Computed values

When Zn3STe2 [#21] is calculated with MACE-MPA-0 (machine-learned potential), the V/N is 23.7 A^3/atom.